Computed values

| crystal | case | functional | remark | log k (base 10, s⁻¹), 100 °C | log k (base 10, s⁻¹), 200 °C | log k (base 10, s⁻¹), 300 °C | log k (base 10, s⁻¹), 400 °C |
|---|---|---|---|---|---|---|---|
| amorphous SiO<sub>2</sub> with 4.1 OH groups per square nanometer | reaction O-H* + O-TiBr3* → (O)2TiBr2* + HBr (later ligand exchange; following O-H* + TiBr4 → O-TiBr3* + HBr; the grafted Ti is bonded to one O and one OH of the surface), lateral cell area of 1.45 nm² | transition-state theory on RPBE//r2SCAN+rVV10 | r2SCAN+rVV10 missed its lab check on barriers; one patch of a glass that a learned potential made | 6.2 | 7.4 | 8.2 | 8.8 |